single manganese adatom at a close-packed step of Cu(100); RPBE (remark: the same calculation in r2SCAN+rVV10 missed its lab check on metal adatoms); E$_{ads}$ at the step foot (vs. free atom, negative = bound) -2.601 eV
single Rh adatom at a B-type step on Rh(111) with Al in every other edge site; GGA-PBEsol (remark: the same calculation in r2SCAN+rVV10 missed its lab check on metal adatoms; the adatom is metastable, as it's lower once it enters or rearranges the surface; the added element's arrangement is assumed); E$_{ads}$ at the step foot (vs. free atom, negative = bound) -5.962 eV
single platinum adatom at a close-packed step of Mo(110); r²SCAN+rVV10 (remark: this method missed its lab check on metal adatoms; the slab's magnetism may be an artefact); E$_{ads}$ at the step foot (vs. free atom, negative = bound) -7.060 eV
single Ir adatom at a B-type step on Ir(111) with Bi in every other edge site; RPBE (remark: the same calculation in r2SCAN+rVV10 missed its lab check on metal adatoms; the adatom is metastable, as it's lower once it enters or rearranges the surface; the added element's arrangement is assumed); E$_{ads}$ at the step foot (vs. free atom, negative = bound) -5.298 eV
isolated Ru adatom at the B-type step of Ru(0001), triangular microfacet, with every third step-edge site occupied by Mn; RPBE (remark: the same calculation in r2SCAN+rVV10 missed its lab check on metal adatoms; functionals disagree on its spin; the added element's arrangement is assumed); E$_{ads}$ at the step foot (vs. free atom, negative = bound) -5.176 eV